[PW6B95-D3(BJ)//ωB97X-D3(BJ)] gas-phase ligand exchange Co(Me-amd)2 + Al(CH3)3 → Co(Me-amd)(CH3) + Al(Me-amd)(CH3)2, Me-amd: N,N'-dimethylacetamidinate (remark: not checked against measurements): transition-state enthalpy at 298 K (relative to the separated reactants, quartet path, step 2 of 2) = -78.6 kJ/mol
[RPBE//rev-vdW-DF2] loss of one H atom from adsorbed CH₂ to the Si/Ti-terminated Ti₅Si₃(0001) surface, leaving CH* and H* (remark: the program warned about an electronic state): activation barrier from the adsorbed reactant = 0.49 eV
[r2SCAN] wurtzite aluminum nitride (P6₃mc), defect pair of a Ca-for-Al substitution and an O-for-N substitution (Ca(Al)–O(N)), energetically preferred configuration in each charge state (remark: not checked against measurements): transition level above valence band (+1/0) = 0.10 eV, pressure coefficient of the transition level's height above the valence band (+1/0) = -1 meV/GPa, pressure coefficient of the transition level's depth below the conduction band (+1/0) = 43 meV/GPa
[HSE06 on r2SCAN geometries] low-density a-InGaZnO₄ (ρ = 5.24 g/cm³), O atom (neighbours Zn at 1.95 Å (which has 3 O), Ga at 1.97 Å (5 O), Zn at 2.02 Å (5 O), In at 2.26 Å (4 O); H at 2.12 Å; 2.12 Å from the defect) at an O vacancy with one H 3.9 Å away (charge 0; as H on metal; the missing O was bonded to 1 In, 2 Ga and 1 Zn; the metals nearest to the vacant site are In at 2.0 Å, Zn at 2.3 Å, Zn at 2.4 Å, In at 2.6 Å and Zn at 3.5 Å) (remark: not checked against measurements; a learned potential made the glass; it may ionize in a larger cell; this form is never the stable one in HSE06): isotropic ¹⁷O hyperfine coupling = -86.0 MHz, principal ¹⁷O hyperfine value (smallest in size) = -75.0 MHz, principal ¹⁷O hyperfine value (middle in size) = -76.0 MHz, principal ¹⁷O hyperfine value (largest in size) = -107 MHz
[HSE06 on r2SCAN geometries] amorphous oxide with a metal composition of In:Ga:Zn = 2:3:1, O atom (bonded to 1 In and 2 Ga; 3.91 Å from the defect) at interstitial H (charge +1; as a hydroxyl; nearest metals Zn at 2.3 Å, Ga at 2.6 Å, In at 2.6 Å, In at 2.7 Å and Ga at 2.9 Å) (remark: such values missed their lab check; a learned potential made the glass): quadrupole coupling C_Q of ¹⁷O = 6.21 MHz
[DD-PBE0 on HSE06 geometries] sapphire (alumina), defect pair of a Cl-for-O substitution and a Zr-for-Al substitution (Cl(O)–Zr(Al)), charge +1, spin 1/2, about C1 symmetry, nucleus: Al with 6 O at 1.80 to 1.99 Å, 3.18 Å from the atom with the most spin (remark: the isotropic part lacks core polarization): isotropic ²⁷Al hyperfine coupling a = 14.5 MHz, axial ²⁷Al hyperfine coupling b (A∥ = a + 2b) = 0.80 MHz
[HSE06 on r2SCAN geometries] CdTe (F-43m) with Li on 3.12% of the Cd sites (4.5×10²⁰ cm⁻³), periodic array of neutral dopants, at the undoped r2SCAN+rVV10 lattice, no spin-orbit coupling (remark: this method missed its lab check): calculated change in the band gap on doping (between the host-like band edges) = 0.048 eV
[HSE06 on r2SCAN geometries] amorphous In-Ga-Zn oxide (In:Ga:Zn = 10:1:1), H atom (of a hydroxyl; nearest O at 0.975 and 2.35 Å; its O has In at 2.30 Å (which has 6 O), In at 2.31 Å (6 O)) at interstitial H (charge -1; as a hydroxyl; nearest metals In at 2.7 Å, In at 2.8 Å, Zn at 2.9 Å, In at 3.2 Å and In at 3.3 Å) (remark: such values missed their lab check, which had only other elements; a learned potential made the glass; it may ionize in a larger cell; metals trap two of the electrons, and in HSE06 such forms are almost never as stable as charge +1): quadrupole coupling C_Q of ²H = 0.282 MHz, field-gradient asymmetry η = 0.06
[HSE06 at r2SCAN's lattice] zinc-blende SiGe (F4̄3m), defect pair of a B-for-Ge substitution and a P-for-Si substitution (B(Ge)–P(Si)), an ordered alloy, charge 0, C3v symmetry, local vibrational mode: the 2nd highest of 5: harmonic wavenumber (64-site cell, one k-point) = 550 cm-1
[HISS] 4H-silicon carbide, defect pair of a Ge-for-Si substitution and a S-for-C substitution (Ge(Si)–S(C)), C(h) and Si(h) sites, M = 1 μB (q = +1) and 0 μB (q = 0) (remark: the pair isn't bound at some charges): mass-weighted displacement ΔQ between the charge states (+1/0) = 1.21 amu^½ Å, largest displacement of an atom between the charge states (+1/0) = 0.17 Å
[LAK on r2SCAN geometries] amorphous oxide with a metal composition of In:Ga:Zn = 1:2:1, O atom (bonded to 2 In and 2 Ga; 3.37 Å from the defect) at interstitial H (charge +1; as a hydroxyl; nearest metals Zn at 2.2 Å, Zn at 2.6 Å, Ga at 2.7 Å, Ga at 2.8 Å and In at 2.9 Å) (remark: such values missed their lab check; a learned potential made the glass): quadrupole coupling C_Q of ¹⁷O = -2.60 MHz
[r2SCAN on r2SCAN+rVV10 geometries] bare Ru(0001), surface Ru atom (bonded to H and 9 Ru, and to C of the adsorbate; level with the adsorbate-free surface's top heavy atom; one of 2 alike) beside intact adsorbed Pt(MeCp)Me3, coverage 0.99 per nm² (remark: partly dissociated, with a bond stretched by over 18%; at best metastable, as a reacted form is lower): Bader charge of Ru (ground state) = 0.02 e, Bader charge of Ru (with the core hole, counting its charge) = -0.26 e